| formula | space group | system | theory | theoretical VBM–CBM gap [eV] |
|---|---|---|---|---|
| Cd₂HgS₃ | P3m1 | biaxial ε_∥ = +2%, (0001) plane | PBEsol0 | 1.82 |
| W₂S₃Te | P3m1 | -1% uniaxial deformation along [11̄00] | PBE0@PBE | 1.80 |
| CsAgO | I4/mmm | relaxed from I4/mmm | PBEsol | 1.42 |
| CsSnClI₂ | Pmmm | -1.5% axial strain along [010] at fixed cross-section | HSE06 | 2.30 |